Computed values

r2SCAN+U run on clinopyroxene MnCaSi2O6, (010) surface plane, terminated by 2 O over Ca finished: site-projected magnetic moment of the outermost Mn atoms = 4.01 μ_B
DFT (r2SCAN) run on sapphire (alumina), Cu_i-Ga_Al associate (remark: the host may rearrange around Ga_Al–Cu_i(-1)) finished: (-/+) charge transition level above the VBM = 5.60 eV
r2SCAN+rVV10 with HSE06 band edges run on GaAl4Sb5 (Imm2), Sb vacancy, site 2b at 0 0.5 0.75 (remark: further charges may be stable) finished: (-/+) charge transition level above the VBM = 0.61 eV, (-/+) charge transition level below the CBM = 0.99 eV, (3-/-) charge transition level above the VBM = 0.96 eV, (3-/-) charge transition level below the CBM = 0.64 eV
DD-RSH-CAM run on indium gallium zinc oxide (R3m), point defect La_Zn (remark: further charges may be stable) finished: (0/+) charge transition level above the VBM = 4.44 eV, (0/+) charge transition level below the CBM = 0.03 eV
DFT (r2SCAN) run on DyTiGe (P4/nmm), dilute B solute on Ge's site (remark: with a chemical potential of -2.39 eV for the replaced atom) finished: solution energy E_sol (elemental solute reference) = -0.30 eV
DFT (r2SCAN) run on Ca3Si2P4 (P2_1/c), (10-1) surface plane, terminated by Si over SiP finished: surface formation energy = 0.61 J/m^2
DFT (r2SCAN) run on ZnRh2V (Pmmm), (011) surface plane, terminated by 2 Rh over VZn finished: site-projected magnetic moment of the outermost V atoms = 1.51 μ_B
r2SCAN with HSE06 band edges run on ScTiSbO6 (P-31c), F on O's site finished: free-to-bound emission linewidth at 300 K (hole capture in charge state 0) = 0.64 eV
r2SCAN with HSE06 band edges run on rutile SnO2 (P42/mnm), La on Sn's site (remark: further charges may be stable) finished: ZPL energy for electron capture by the 0 charge state = 1.89 eV, reorganisation energy λ for electron capture by a centre of charge 0 = 1.09 eV, ⟨ħω⟩ (e⁻ capture, initial q = 0) = 57 meV, S (Huang–Rhys, lower bound) for e⁻ capture at q = 0 = 19.3, classical barrier for nonradiative electron capture in the 0 charge state = 0.15 eV, luminescence peak if a centre of charge 0 captures an electron radiatively = 0.80 eV
r2SCAN with HSE06 band edges run on zinc thioaluminate (Fd-3m), point defect Si_Al finished: ZPL (h⁺ capture at q = 0) = 2.60 eV, dFC (hole capture, initial charge state 0) = 0.38 eV, mean energy of the phonons coupled to hole capture by a centre of charge 0 = 40 meV, lower bound on the electron–phonon coupling strength (Huang–Rhys S) for hole capture at defect charge 0 = 9.5, crossing-point barrier for nonradiative multiphonon hole capture by the center in charge state 0 = 3.22 eV, emission maximum assuming radiative hole capture by a center of charge 0 = 2.22 eV
r2SCAN+rVV10 with HSE06 band edges run on Cu3Ga3Te4Se2 (C2), Tm on Cu's site, site 4c at 0.04 0 0.29, in the growth that favours it most (remark: further charges may be stable) finished: energy of formation for net charge +2 with the electron chemical potential at the VBM = 1.47 eV, energy of formation for net charge +1 with the electron chemical potential at the VBM = 2.32 eV, energy of formation for net charge 0 with the electron chemical potential at the VBM = 2.96 eV, energy of formation for net charge -1 with the electron chemical potential at the VBM = 4.71 eV
DFT (r2SCAN) run on Al3Hf3N (Fd-3m), dilute Ba dopant (remark: it replaces Hf) finished: ΔH_sol at saturation = 4.43 eV, solute misfit volume = 15.8 Å³ per solute atom
r2SCAN with HSE06 band edges run on pyrite-type magnesium peroxide, point defect V_Mg, in equilibrium with the phases into which the crystal would decompose (remark: further charges may be stable) finished: midgap formation energy = 0.94 eV
hybrid DFT (HSE06) run on CaF2 (Fm-3m), interstitial H next to interstitial H finished: Eb ((H_i-H_i) (q = +2) from H_i (q = +1) + H_i (q = +1), isolated defects minus complex) = -0.45 eV, Eb ((H_i-H_i) (q = 0) from H_i (q = -1) + H_i (q = +1), isolated defects minus complex) = 3.74 eV, Eb ((H_i-H_i) (q = -2) from H_i (q = -1) + H_i (q = -1), isolated defects minus complex) = -0.15 eV
r2SCAN+rVV10 run on MgZnSn2As4 (I-4), (110) surface, ending in As over MgSn, from the bulk band edges finished: ionisation energy = 5.07 eV
r2SCAN with HSE06 band edges run on IrSbP (P2_1/c), point defect As_P, in the growth that favours it most finished: midgap formation energy = 0.09 eV